Computed values

* F at an O vacancy near the interface of SiO$_2$ with Si-strained Si$_{0.5}$Ge$_{0.5}$(001), z = 0.3 Å into Si$_{0.5}$Ge$_{0.5}$, with z = 0 at interface 1: HISS (remark: one site in one model; shallow levels aren't counted) thermodynamically stable charge state for E$_F$ at the Si$_{0.5}$Ge$_{0.5}$ valence band maximum 1 e, equilibrium charge state with E$_F$ at the conduction band edge of Si$_{0.5}$Ge$_{0.5}$ -1 e